First-principles data

Formula & Case & Functional & Remark & Result \\
\hline
Ru(0001) + 1/4 ML O (hcp hollows, 2×2) & band of the Mo-O stretch of O bonded to Mo and two Ru (one mode per cell) at the reacting site after the step MoO2Cl2 → MoO2Cl* + Cl*, in-plane cell area of 1.0 nm² & GGA-PBEsol & such values missed their lab check in r2SCAN+rVV10; the product may have lower forms & harmonic wavenumber 524 cm-1 \\
clean TiN(100) surface & one impact of a neutral 50 eV Ar atom, incident at 30° from the normal, on a line that passes 0.06 Å from N at the top and 1.98 Å from Ti 0.2 Å below the top, slab at 0 K, at the moment of the greatest force on the projectile & r2SCAN+rVV10 on r2SCAN geometries & not checked against measurements; one trajectory, not a mean & potential energy (relative to the slab at rest and the projectile far away) 18.25 eV \\
silica & Si primary knock-on atom (PKA), α-quartz phase, one run, 32.6 eV primary knock-on atom with 4 bonds to O, 180 atoms, T = 0 K, initial velocity along [-0.41 0.18 0.24 -1] at 51° to one of its bond vectors, aimed 1.2 Å off the O atom 1.1 Å ahead & r2SCAN molecular dynamics & - & distance of the struck atom from its site (at 3.76 fs) 0.55 Å; distance of the struck atom from its site (at 5.31 fs) 0.75 Å; distance of the struck atom from its site (at 7.77 fs) 1.06 Å; distance of the struck atom from its site (at 11.35 fs) 1.48 Å; distance of the struck atom from its site (at 16.16 fs) 1.99 Å; distance of the struck atom from its site (at 25.31 fs) 2.74 Å \\
HfO$_2$ in the amorphous state & reaction Hf-O + H2S → Hf-SH + H-O of one molecule with one Hf-O bond, single 2.12 Å bond picked for low TS energy, attacked Hf 7-fold coordinated by O, leaving O 3-fold coordinated by Hf with its other bonds at 103° and 141° to this one & r2SCAN+rVV10 & a learned potential made the glass; other bonds change too; the attacked bond doesn't fully break & zero-point correction to the reaction energy (from the free gas and the empty glass) 0.18 eV \\